- Ga-Zn-O in the amorphous phase (Ga:Zn at. ratio 1:1), interstitial H (charge 0; as H on metal; nearest metals Zn at 1.7 Å, Zn at 1.9 Å, Ga at 3.1 Å, Zn at 3.4 Å and Ga at 3.6 Å): r2SCAN (remark: not checked against measurements; a learned potential made the glass; the structure isn't a minimum in HSE06; this form is never the stable one in HSE06) standard deviation σ of the entire In, Ga and H hyperfine pattern in ESR 12.5 mT, rms width of the whole ESR spectrum from In, Ga and H hyperfine coupling with the dominant nucleus omitted 2.0 mT, spin PR (fraction of the ~160-atom supercell) 0.048
- amorphous In-Ga-Zn oxide (In:Ga:Zn = 4:2:3), O vacancy (charge +1; the missing O was bonded to 1 In, 1 Ga and 2 Zn; nearest metals Ga at 1.7 Å, Zn at 2.1 Å, Zn at 2.2 Å, In at 2.4 Å and Zn at 3.5 Å): HSE06 on r²SCAN geometries (remark: not checked against measurements; a learned potential made the glass; this form is never the stable one in HSE06) standard deviation σ of the entire In, Ga and H hyperfine pattern in ESR 74.4 mT, rms width of the whole ESR spectrum from In, Ga and H hyperfine coupling with the dominant nucleus omitted 15.8 mT, spin PR (fraction of the ~170-atom supercell) 0.038
- a-InGaZnO$_{4}$, O vacancy holding one H (charge 0; as H on metal; the missing O was bonded to 2 In and 1 Zn; nearest metals In at 1.9 Å, In at 2.2 Å, Zn at 2.4 Å, Ga at 3.4 Å and Ga at 3.6 Å): r2SCAN (remark: not checked against measurements; a learned potential made the glass; it may ionize in a larger cell; this form is never the stable one in HSE06) standard deviation σ of the entire In, Ga and H hyperfine pattern in ESR 538.1 mT, rms width of the whole ESR spectrum from In, Ga and H hyperfine coupling with the dominant nucleus omitted 137.7 mT, spin PR (fraction of the ~170-atom supercell) 0.044
- In-Ga-O in the amorphous phase (In:Ga at. ratio 1:1), O vacancy (charge +1; the missing O was bonded to 2 In and 1 Ga; nearest metals Ga at 1.7 Å, In at 1.9 Å, In at 2.7 Å, Ga at 3.1 Å and Ga at 3.3 Å): HSE06 on r²SCAN geometries (remark: not checked against measurements; a learned potential made the glass; this form is never the stable one in HSE06) standard deviation σ of the entire In, Ga and H hyperfine pattern in ESR 179.4 mT, rms width of the whole ESR spectrum from In, Ga and H hyperfine coupling with the dominant nucleus omitted 48.0 mT, spin PR (fraction of the ~180-atom supercell) 0.039
- Ga-Zn-O in the amorphous phase (Ga:Zn at. ratio 5:1), O vacancy holding one H (charge 0; as H on metal; the missing O was bonded to 3 Ga; nearest metals Ga at 1.3 Å, Ga at 1.7 Å, Ga at 2.8 Å, Ga at 3.3 Å and Ga at 3.5 Å): HSE06 on r²SCAN geometries (remark: not checked against measurements; a learned potential made the glass; this form is never the stable one in HSE06) standard deviation σ of the entire In, Ga and H hyperfine pattern in ESR 80.9 mT, rms width of the whole ESR spectrum from In, Ga and H hyperfine coupling with the dominant nucleus omitted 39.9 mT, spin PR (fraction of the ~170-atom supercell) 0.046
- amorphous In-Ga-Zn-O (In:Ga:Zn = 1:1:2), O vacancy (charge +1; the missing O was bonded to 2 In, 1 Ga and 1 Zn; nearest metals Ga at 1.9 Å, In at 2.1 Å, Zn at 2.5 Å, In at 2.7 Å and Ga at 3.0 Å): LAK on r²SCAN geometries (remark: not checked against measurements; a learned potential made the glass; this form is never the stable one in HSE06) standard deviation σ of the entire In, Ga and H hyperfine pattern in ESR 84.8 mT, rms width of the whole ESR spectrum from In, Ga and H hyperfine coupling with the dominant nucleus omitted 45.9 mT, spin PR (fraction of the ~160-atom supercell) 0.073
- a-Ga$_{2}$O$_{3}$, O vacancy holding one H (charge 0; as H on metal; the missing O was bonded to 3 Ga; nearest metals Ga at 1.7 Å, Ga at 1.8 Å, Ga at 1.9 Å, Ga at 3.3 Å and Ga at 3.3 Å): LAK on r²SCAN geometries (remark: not checked against measurements; a learned potential made the glass; this form is never the stable one in HSE06) standard deviation σ of the entire In, Ga and H hyperfine pattern in ESR 120.8 mT, rms width of the whole ESR spectrum from In, Ga and H hyperfine coupling with the dominant nucleus omitted 24.3 mT, spin PR (fraction of the ~180-atom supercell) 0.031
- amorphous In-Ga-Zn oxide (In:Ga:Zn = 1:4:1), O vacancy (charge +1; the missing O was bonded to 1 In and 2 Ga; nearest metals Ga at 1.8 Å, Ga at 1.9 Å, In at 2.2 Å, Ga at 3.0 Å and Ga at 3.2 Å): HSE06 on r²SCAN geometries (remark: not checked against measurements; a learned potential made the glass; this form is never the stable one in HSE06) standard deviation σ of the entire In, Ga and H hyperfine pattern in ESR 50.8 mT, rms width of the whole ESR spectrum from In, Ga and H hyperfine coupling with the dominant nucleus omitted 22.5 mT, spin PR (fraction of the ~170-atom supercell) 0.043
- amorphous In-Ga-Zn-O (In:Ga:Zn = 2:3:1), O vacancy (charge +1; the missing O was bonded to 2 Ga and 1 Zn; nearest metals Ga at 1.8 Å, Ga at 1.8 Å, Zn at 2.7 Å, Ga at 3.5 Å and Zn at 3.5 Å): r2SCAN (remark: not checked against measurements; a learned potential made the glass; this form is never the stable one in HSE06) standard deviation σ of the entire In, Ga and H hyperfine pattern in ESR 41.0 mT, rms width of the whole ESR spectrum from In, Ga and H hyperfine coupling with the dominant nucleus omitted 24.5 mT, spin PR (fraction of the ~170-atom supercell) 0.043
- amorphous In-Ga-Zn oxide (In:Ga:Zn = 2:1:1), interstitial H (charge 0; as H on metal; nearest metals Zn at 1.8 Å, Zn at 1.9 Å, In at 2.0 Å, Zn at 2.4 Å and Ga at 3.2 Å): LAK on r²SCAN geometries (remark: not checked against measurements; a learned potential made the glass; this form is never the stable one in HSE06) standard deviation σ of the entire In, Ga and H hyperfine pattern in ESR 18.6 mT, rms width of the whole ESR spectrum from In, Ga and H hyperfine coupling with the dominant nucleus omitted 13.1 mT, spin PR (fraction of the ~170-atom supercell) 0.057
- amorphous In-Ga-Zn-O (In:Ga:Zn = 1:3:6), O vacancy (charge +1; the missing O was bonded to 2 Ga and 1 Zn; nearest metals Ga at 1.7 Å, Ga at 1.7 Å, Zn at 2.0 Å, Zn at 3.1 Å and Zn at 3.5 Å): LAK on r²SCAN geometries (remark: not checked against measurements; a learned potential made the glass; this form is never the stable one in HSE06) standard deviation σ of the entire In, Ga and H hyperfine pattern in ESR 111.6 mT, rms width of the whole ESR spectrum from In, Ga and H hyperfine coupling with the dominant nucleus omitted 13.1 mT, spin PR (fraction of the ~150-atom supercell) 0.033
- amorphous Ga-Zn oxide (Ga:Zn = 2:1), O vacancy (charge +1; the missing O was bonded to 3 Ga; nearest metals Ga at 1.7 Å, Ga at 2.4 Å, Zn at 3.3 Å, Zn at 3.4 Å and Ga at 3.5 Å): HSE06 on r²SCAN geometries (remark: not checked against measurements; a learned potential made the glass; this form is never the stable one in HSE06) standard deviation σ of the entire In, Ga and H hyperfine pattern in ESR 132.3 mT, rms width of the whole ESR spectrum from In, Ga and H hyperfine coupling with the dominant nucleus omitted 3.7 mT, spin PR (fraction of the ~170-atom supercell) 0.023
- amorphous In-Ga-Zn-O (In:Ga:Zn = 2:1:2), interstitial H (charge 0; as H on metal; nearest metals Zn at 1.7 Å, Zn at 1.8 Å, In at 2.9 Å, In at 3.3 Å and In at 3.5 Å): LAK on r²SCAN geometries (remark: not checked against measurements; a learned potential made the glass; the structure isn't a minimum in HSE06; this form is never the stable one in HSE06) standard deviation σ of the entire In, Ga and H hyperfine pattern in ESR 16.6 mT, rms width of the whole ESR spectrum from In, Ga and H hyperfine coupling with the dominant nucleus omitted 10.1 mT, spin PR (fraction of the ~160-atom supercell) 0.054
- amorphous In-Ga-Zn-O (In:Ga:Zn = 5:1:6), O vacancy holding two H (charge +1; as one H on metal and a hydroxyl; the missing O was bonded to 2 In and 1 Ga; nearest metals Ga at 1.9 Å, In at 2.4 Å, In at 2.5 Å, Zn at 3.2 Å and Zn at 3.7 Å): HSE06 on r²SCAN geometries (remark: not checked against measurements; a learned potential made the glass; this form is never the stable one in HSE06) standard deviation σ of the entire In, Ga and H hyperfine pattern in ESR 691.8 mT, rms width of the whole ESR spectrum from In, Ga and H hyperfine coupling with the dominant nucleus omitted 15.0 mT, spin PR (fraction of the ~160-atom supercell) 0.022
- amorphous In-Ga-Zn-O (In:Ga:Zn = 3:2:1), O vacancy (charge +1; the missing O was bonded to 3 In and 1 Ga; nearest metals In at 1.9 Å, In at 2.3 Å, In at 2.5 Å, Ga at 2.8 Å and In at 3.8 Å): r2SCAN (remark: not checked against measurements; a learned potential made the glass; it may ionize in a larger cell; this form is never the stable one in HSE06) standard deviation σ of the entire In, Ga and H hyperfine pattern in ESR 244.4 mT, rms width of the whole ESR spectrum from In, Ga and H hyperfine coupling with the dominant nucleus omitted 73.6 mT, spin PR (fraction of the ~170-atom supercell) 0.068
- In-Zn-O in the amorphous phase (In:Zn at. ratio 2:1), O vacancy (charge +1; the missing O was bonded to 2 In and 1 Zn; nearest metals Zn at 2.0 Å, In at 2.0 Å, In at 2.0 Å, In at 3.6 Å and Zn at 3.6 Å): LAK on r²SCAN geometries (remark: not checked against measurements; a learned potential made the glass; the structure isn't a minimum in HSE06; it may ionize in a larger cell; this form is never the stable one in HSE06) standard deviation σ of the entire In, Ga and H hyperfine pattern in ESR 435.6 mT, rms width of the whole ESR spectrum from In, Ga and H hyperfine coupling with the dominant nucleus omitted 15.8 mT, spin PR (fraction of the ~170-atom supercell) 0.037
- amorphous In-Ga-Zn oxide (In:Ga:Zn = 1:3:2), O vacancy (charge +1; the missing O was bonded to 3 Ga; nearest metals Ga at 1.7 Å, Ga at 1.8 Å, Ga at 1.9 Å, Zn at 3.5 Å and Zn at 3.5 Å): r2SCAN (remark: not checked against measurements; a learned potential made the glass; this form is never the stable one in HSE06) standard deviation σ of the entire In, Ga and H hyperfine pattern in ESR 48.4 mT, rms width of the whole ESR spectrum from In, Ga and H hyperfine coupling with the dominant nucleus omitted 25.4 mT, spin PR (fraction of the ~170-atom supercell) 0.051
- In-Zn-O in the amorphous phase (In:Zn at. ratio 1:5), O vacancy (charge +1; the missing O was bonded to 4 Zn; nearest metals Zn at 1.8 Å, Zn at 1.9 Å, Zn at 2.0 Å, Zn at 2.5 Å and Zn at 3.2 Å): r2SCAN (remark: not checked against measurements; a learned potential made the glass; this form is never the stable one in HSE06) standard deviation σ of the entire In, Ga and H hyperfine pattern in ESR 3.1 mT, rms width of the whole ESR spectrum from In, Ga and H hyperfine coupling with the dominant nucleus omitted 2.2 mT, spin PR (fraction of the ~150-atom supercell) 0.087
- In-Zn-O in the amorphous phase (In:Zn at. ratio 1:2), O vacancy (charge +1; the missing O was bonded to 2 In and 2 Zn; nearest metals In at 2.0 Å, Zn at 2.1 Å, In at 2.2 Å, Zn at 2.9 Å and Zn at 3.5 Å): r2SCAN (remark: not checked against measurements; a learned potential made the glass; it may ionize in a larger cell; this form is never the stable one in HSE06) standard deviation σ of the entire In, Ga and H hyperfine pattern in ESR 153.4 mT, rms width of the whole ESR spectrum from In, Ga and H hyperfine coupling with the dominant nucleus omitted 96.6 mT, spin PR (fraction of the ~160-atom supercell) 0.142
- In-Zn-O in the amorphous phase (In:Zn at. ratio 1:1), interstitial H (charge 0; as H on metal; nearest metals Zn at 1.8 Å, Zn at 1.8 Å, In at 3.6 Å, In at 3.6 Å and Zn at 3.6 Å): LAK on r²SCAN geometries (remark: not checked against measurements; a learned potential made the glass; this form is never the stable one in HSE06) standard deviation σ of the entire In, Ga and H hyperfine pattern in ESR 14.8 mT, rms width of the whole ESR spectrum from In, Ga and H hyperfine coupling with the dominant nucleus omitted 4.0 mT, spin PR (fraction of the ~160-atom supercell) 0.044
- amorphous In-Ga-Zn-O (In:Ga:Zn = 1:2:1), O vacancy (charge +1; the missing O was bonded to 1 In, 1 Ga and 1 Zn; nearest metals Ga at 1.9 Å, Zn at 2.0 Å, In at 2.6 Å, In at 3.1 Å and Ga at 3.4 Å): HSE06 on r²SCAN geometries (remark: not checked against measurements; a learned potential made the glass; this form is never the stable one in HSE06) standard deviation σ of the entire In, Ga and H hyperfine pattern in ESR 773.8 mT, rms width of the whole ESR spectrum from In, Ga and H hyperfine coupling with the dominant nucleus omitted 17.7 mT, spin PR (fraction of the ~170-atom supercell) 0.023
- amorphous Ga-Zn oxide (Ga:Zn = 1:5), O vacancy (charge +1; the missing O was bonded to 1 Ga and 3 Zn; nearest metals Ga at 1.5 Å, Zn at 1.9 Å, Zn at 2.2 Å, Zn at 2.3 Å and Zn at 3.4 Å): r2SCAN (remark: not checked against measurements; a learned potential made the glass; this form is never the stable one in HSE06) standard deviation σ of the entire In, Ga and H hyperfine pattern in ESR 41.1 mT, rms width of the whole ESR spectrum from In, Ga and H hyperfine coupling with the dominant nucleus omitted 0.3 mT, spin PR (fraction of the ~150-atom supercell) 0.060
- amorphous In-Ga-Zn oxide (In:Ga:Zn = 3:1:1), O vacancy holding one H (charge 0; as H on metal; the missing O was bonded to 4 In; nearest metals In at 2.1 Å, In at 2.1 Å, In at 2.6 Å, In at 2.6 Å and In at 2.9 Å): r2SCAN (remark: not checked against measurements; a learned potential made the glass; it may ionize in a larger cell; this form is never the stable one in HSE06) standard deviation σ of the entire In, Ga and H hyperfine pattern in ESR 437.5 mT, rms width of the whole ESR spectrum from In, Ga and H hyperfine coupling with the dominant nucleus omitted 59.9 mT, spin PR (fraction of the ~170-atom supercell) 0.042
- amorphous In-Ga-Zn-O (In:Ga:Zn = 1:1:4), interstitial H (charge 0; as H on metal; nearest metals Zn at 1.7 Å, In at 2.0 Å, Zn at 2.7 Å, In at 2.8 Å and Zn at 3.2 Å): r2SCAN (remark: not checked against measurements; a learned potential made the glass; the structure isn't a minimum in HSE06; this form is never the stable one in HSE06) standard deviation σ of the entire In, Ga and H hyperfine pattern in ESR 25.3 mT, rms width of the whole ESR spectrum from In, Ga and H hyperfine coupling with the dominant nucleus omitted 9.2 mT, spin PR (fraction of the ~160-atom supercell) 0.097